First-principles data

crystal	space group	system	theory	remark	result
decomposition of surface-bound WOI to surface-bound WI and oxygen adatom on W(110)	-	-	r2SCAN+rVV10//rev-vdW-DF2	the same calculation in rev-vdW-DF2 missed its lab check	forward activation barrier from the adsorbed reactant 0.73 eV
*RuF5 + *Zn → *RuF4 + *ZnF on Ru(0001)	-	-	optB88-vdW//rev-vdW-DF2	this method puts whole depositions too far uphill	ΔE_rxn (species adsorbed separately) -0.55 eV
thiophene adsorbed on α-cristobalite SiO2(101) with 4.9 single silanols per nm²	-	coverage 0.61 per nm², intact	HSE06-D3//r2SCAN+rVV10	the same calculation in r2SCAN+rVV10 missed its lab check	E_ads (negative for stable adsorption) -0.61 eV
a-HfO2 with 6.7 F/nm²	-	ligand transfer F* + SiCl4 → Cl* + SiFCl3, which hands Cl to a top Hf atom (originally bonded to 5 F and 1 O), 1.19 nm² cell	ωB97M-V//r2SCAN+rVV10	r2SCAN+rVV10 missed its lab check on barriers; one patch of a glass that a learned potential made; the surface is metastable, as it has a lower form	E_a from the adsorbed state 0.81 eV; apparent activation barrier relative to the separated reactants 0.12 eV; transition-state energy relative to the adsorbed products 0.80 eV; overall activation barrier including product desorption (maximum energy increase from any state to a subsequent one) 0.81 eV
a-InGaZnO4 cooled at a rate of 270 × 10¹² K/s	-	In atom (bonded to 5 O; 3.90 Å from the defect) at an O vacancy holding one H (charge +1; as H on metal; the missing O was bonded to 1 In and 2 Ga; nearest metals Ga at 1.8 Å, Ga at 2.0 Å, In at 2.5 Å, In at 3.2 Å and Zn at 3.2 Å)	r2SCAN	such values missed their lab check, which had only other elements; a learned potential made the glass; includes a lasting rearrangement of the glass	¹¹⁵In quadrupolar coupling constant C_Q -255 MHz; electric-field-gradient (EFG) asymmetry η 0.69
one Sn atom on a free-standing octahedral (1T) SnS2 monolayer missing one S atom from the upper face and a nearest S atom from the lower face	-	-	RPBE on r2SCAN+rVV10 geometries	not checked against measurements	activation energy for penetration of the sheet from its lowest-energy site 1.54 eV
diamond cubic silicon	Fd-3m, No. 227	H in an interstitial position complexed with Au at a substitutional site, net spin 1 μB at charge -1 and 0 μB at charge -2	DD-r2SCAN	such values missed their lab check	Franck–Condon energy E_FC in final charge state -1, from the ground-state geometry of initial charge state -2 0.14 eV; electron–phonon coupling strength (Huang–Rhys factor) in charge state -1, from the geometry of charge state -2 8.9; effective phonon energy ħΩ in charge state -1, along the -1/-2 configuration coordinate 15 meV; Franck–Condon energy E_FC in final charge state -2, from the ground-state geometry of initial charge state -1 0.14 eV; electron–phonon coupling strength (Huang–Rhys factor) in charge state -2, from the geometry of charge state -1 8.8; effective phonon energy ħΩ in charge state -2, along the -1/-2 configuration coordinate 16 meV
gas-phase ion-pair formation e⁻ + iPr-fmd → (CH3)2CHNCH⁻ + NiPr⁺ (rearranged) + e⁻	-	parent molecule: the neutral radical of the N,N'-diisopropylformamidinato ligand	ωB97M-V//ωB97X-D3(BJ)	not checked against measurements	thermochemical threshold at 0 K 9.38 eV
gas-phase dissociative ionization e⁻ + SiMe3(NHtBu) → SiMe2(NHtBu)⁺ + CH3 + 2 e⁻	-	-	B2GP-PLYP-D3(BJ)//ωB97X-D3(BJ)	not checked against measurements	thermochemical threshold at 0 K 9.13 eV
monoclinic ZrO2	P21/c	Ge on Zr's site, charge -2, atom: O with 1 Ge at 1.96 Å and 2 Zr at 2.03 to 2.13 Å, 2.0 Å from the defect	r2SCAN	-	net Bader charge on O in the ground state -1.31 e; O Bader charge variation ΔQ with respect to the perfect lattice -0.01 e
wurtzite AlN co-doped with Sr (8.33% of cation sites) and Si (8.33% of cation sites)	-	stress-free, one quasi-random Al40Sr4Si4N48 cell	HSE06	-	stiffened longitudinal acoustic velocity along c 10.03 km/s
amorphous In-Zn mixed oxide with a molar In-to-Zn ratio of 1:1	-	O atom (bonded to 2 In and 2 Zn; 3.37 Å from the defect) at an O vacancy holding one H (charge +1; as H on metal; the missing O was bonded to 1 In and 3 Zn; nearest metals Zn at 1.9 Å, Zn at 2.0 Å, Zn at 2.1 Å, Zn at 2.7 Å and In at 3.0 Å)	r2SCAN	not checked against measurements; a learned potential made the glass; includes a lasting rearrangement of the glass; without the cell's charged background, about 0.2 eV higher per unit of positive charge; with the core hole its sign may differ	initial-state O 1s core-level binding energy shift relative to the O average in the defect-free film 0.01 eV; ΔE_B(O 1s, initial state) with respect to the same site in the defect-free cell -0.03 eV
gaseous PHMe	-	name: hydrido(methyl)phosphorus	binary-encounter-Bethe (BEB) theory on Hartree-Fock orbitals with an ωB97M-V threshold	not checked against measurements	total electron impact ionisation cross-section at 70 eV 7.16 Å²; total electron impact ionisation cross-section at 100 eV 6.72 Å²; total electron impact ionisation cross-section at 200 eV 5.06 Å²; total electron impact ionisation cross-section at 500 eV 2.85 Å²; total electron impact ionisation cross-section at 1000 eV 1.70 Å²
W3O8	Pbam, No. 55	-	optB88-vdW//rev-vdW-DF2	not checked against measurements	ΔH_f(298 K) from W(s) and O2(g, 1 bar), harmonic approximation -2.333 eV/atom
Cl_O in amorphous In-Ga-Zn-O (In:Ga:Zn = 5:1:6)	-	at an O site originally bonded to Zn at 1.94 Å, Zn at 1.97 Å, Zn at 2.03 Å, In at 2.10 Å	DD-PBE0	a learned potential made the glass; not checked against measurements; one site in one model	energy change on filling the oxygen vacancy from ½Cl2 (charge 0 before and +1 after, Fermi level at the conduction band edge, negative if favourable) -1.72 eV; energy change on filling the oxygen vacancy from ½Cl2 (charge +2 before and +1 after, Fermi level at the conduction band edge, negative if favourable) -1.72 eV
gas-phase reaction IrCp(CO)(SMe2) → IrCp(SMe2) + CO	-	-	r2SCAN-D4//PBE0-D3(BJ)	not checked against measurements; a ground state's spin is unsure	bond dissociation enthalpy (BDE) at 298 K 305.0 kJ/mol
short-circuited capacitor of tetragonal P4mm BaTiO3(001) with Rh-terminated RhAl(001) electrodes	-	16 cation planes thick, ending in TiO2 below and BaO above, CsCl-type RhAl strained to fit the film, abrupt single-domain model, polarized toward the top interface, planes counted from the interface that the polarization points away from	r2SCAN+rVV10	not checked against measurements; the electrode is strained by up to 5.7%	g(E_F) for cation layer 1 0.16 per eV per cation; g(E_F) for cation layer 2 0.0061 per eV per cation; g(E_F) for cation layer 3 0.0095 per eV per cation; g(E_F) for cation layer 4 0.00016 per eV per cation; g(E_F) for cation layer 5 0.00052 per eV per cation; g(E_F) for cation layer 6 6.9e-06 per eV per cation
unsupported w-ZnO(0001) film (P6_3mc, 4 cation layers)	-	2×2 cell, with 1 × (O²⁻ added on the positive face and O²⁻ taken off on the negative face) per 36 Å² cell	HSE06 on r2SCAN+rVV10 geometries	this method missed its lab check; the k-mesh can miss a band edge	ionization energy (IE) from the bulk VBM at the face with positive polarization charge 7.62 eV; E_vac − E_VBM(bulk) at the negative polar surface 7.57 eV
Cl⁺ fragment ion production via e⁻ + SiF2Cl2 → SiF2Cl + Cl⁺ + 2e⁻ in the gas phase	-	-	CCSD(T)//ωB97X-D3(BJ)	not checked against measurements	thermochemical threshold at 0 K 17.84 eV
antimony-doped R3m InGaZnO4 with a dopant concentration of 1.4×10²¹ cm⁻³ (11.1% of the gallium sites)	-	crystal with Ga and Zn in separate layers, periodic array of neutral dopants, at the undoped r2SCAN lattice, no spin-orbit coupling	TASK on r2SCAN geometries	not checked against measurements	mean energy of the Sb p level in the conduction band (above the valence band edge) 5.28 eV; bottom of the Sb p level in the conduction band (above the valence band edge) 5.03 eV; top of the Sb p level in the conduction band (above the valence band edge) 5.64 eV; filling of the Sb p level in the conduction band 0.0 %; share on Sb of the Sb p level in the conduction band 36 %
an adatom of H on free-standing monolayer 2H-WTe2	-	-	HSE06	the same atoms are lower as another defect; such sites, shapes and spins missed their lab check	spin magnetic moment per supercell, charge state +1 0.0 Bohr magnetons; d(H–W) to the nearest neighbour at q = +1 1.74 Å; Δz of H above the outermost atomic plane (q = +1) 0.01 Å; Q_B(H) at q = +1 -0.23 e; spin magnetic moment per supercell, charge state 0 1 Bohr magnetons; d(H–W) to the nearest neighbour at q = 0 1.69 Å
amorphous In-Ga mixed oxide with a molar In-to-Ga ratio of 1:2	-	O atom (bonded to 2 In and 1 Ga; 2.19 Å from the defect) at an O vacancy holding one H (charge -1; as H on metal; the missing O was bonded to 4 In; nearest metals In at 2.0 Å, In at 2.1 Å, In at 2.2 Å, In at 2.8 Å and Ga at 3.3 Å)	r2SCAN	not checked against measurements; a learned potential made the glass; metals trap two of the electrons, and in HSE06 such forms are almost never as stable as charge +1; without the cell's charged background, about 0.2 eV higher per unit of positive charge; with the core hole its sign may differ	initial-state O 1s core-level binding energy shift relative to the O average in the defect-free film -0.50 eV; ΔE_B(O 1s, initial state) with respect to the same site in the defect-free cell -0.12 eV
a-Si3N4 slab terminated by NH2 (4.3 nm⁻²) and NH (4.3 nm⁻²)	-	reaction [C5H7O2]* + RuCpEt(CO)2 → [C5H7O2]Ru(C5H5)Et(CO)* + CO (RuCpEt(CO)2 = dicarbonyl(cyclopentadienyl)(ethyl)ruthenium) at a full inhibitor layer of acetylacetone (enol) (bound by Hacac + NH2* → C5H7O2* + NH3; 3.4 per nm²), 1.16 nm² cell	r2SCAN+rVV10	not checked against measurements; an unconfirmed saddle; its edge-sharing tetrahedra may be unusually reactive; one patch of a glass that a learned potential made; the slab has a lower form	ΔE_TS (vs. separated reactants) 1.58 eV; activation barrier relative to the adsorbed state 2.25 eV
decomposition Si3H8* → SiH3SiH2SiH2* + H* over Si-terminated IrSi(011), indexed with b < a < c	-	-	harmonic transition-state theory on rev-vdW-DF2	this method missed its lab check on barriers; an adsorbate has partly split; it probably has a faster way to split; no saddle was found on the path	log₁₀(k_−1/s⁻¹), reverse step, per site with θ = 1 for each reacting adsorbate, T = 300 °C -3.4
gaseous IrO2Br2	-	name: dibromodioxoiridium	ωB97M-V//ωB97X-D3(BJ)	-	spin multiplicity of the lowest electronic state 2
bare α-Al2O3(0001)	-	ordered monolayer of the alcohol C12H26O (R-OH → RO* + H*, R = dodecyl, H* on a surface anion), 5.11 molecules per nm², 1 per cell	rev-vdW-DF2	-	no. of gauche bonds in tails 0 per cell; average number of molecule–surface bonds 1 per molecule; O(molecule)–Al(surface) bond length 1.71 Å
organosilicate glass (SiCOH) with one methyl group to each Si (modelled as Si22C22O33H66)	-	reaction Si-O + H2 → Si-H + H-O of one molecule with one Si-O bond, mean over 3 typical bonds	rev-vdW-DF2 on r2SCAN+rVV10 geometries	barely checked against measurements; the glass is a bond-switching model; probably about 0.2 eV too low, to judge by coupled cluster on molecules	E_TS (vs. free gas + empty glass) 2.60 eV; transition-state energy above the molecule's lowest state beside the bond 2.53 eV
titanium-doped Hf0.5Zr0.5O2 in the polar Pca2_1 phase, Ti on 9.38% of cation sites	-	stress-free, one quasi-random Zr15Hf14Ti3O64 cell, single domain, axis 1 the long one and 3 along the polarization as counted from fluorite	HSE06	not checked against measurements	elastic tensor component C44 87 GPa; elastic tensor component C55 64 GPa; elastic tensor component C66 112 GPa
the reaction Si(CH3)2(OC(CH3)(CHC(CH3)(O)))* → Si(CH3)(OC(CH3)(CHC(CH3)(O)))* + CH3* on Co(0001)	-	-	r2SCAN+rVV10//rev-vdW-DF2	not checked against measurements; its magnetic state may differ from rev-vdW-DF2's	ΔE_rxn (species adsorbed separately) -0.17 eV
SnHf	P213, No. 198	r2SCAN structure	r2SCAN	the lattice has imaginary phonons at 295 K in one or more functionals	specific Sharvin conductance, (001) plane 0.478 ×10¹⁵ S/m²; specific Sharvin conductance, (110) plane 0.479 ×10¹⁵ S/m²; specific Sharvin conductance, (111) plane 0.483 ×10¹⁵ S/m²